[DFT-r2SCAN] Cu2ZnCdV2O8 in C2/m, +4.5% biaxial strain in the (001) plane, other dimensions held (remark: doubtful: two programs disagree under PBEsol): mean in-plane stress, positive in tension = 8.298 GPa
[DFT-PBEsol] hexagonal Pt5Al in P-62m, No. 189: formation energy = -0.39 eV per atom